DFT results

According to r2SCAN, vacancy-mediated migration of zinc in TaC (Fm-3m, #225) (on the C sublattice, in a pair with one C vacancy) (remark: this method missed its lab check) has an activation energy of diffusion at a fixed vacancy concentration of 2.96 eV.

According to RPBE on r2SCAN geometries, vacancy-mediated migration of silicon in HfN (Fm-3m, #225) (on the N sublattice, in a pair with one N vacancy) (remark: the same calculation in r2SCAN missed its lab check) has an activation energy of diffusion at a fixed vacancy concentration of 3.19 eV.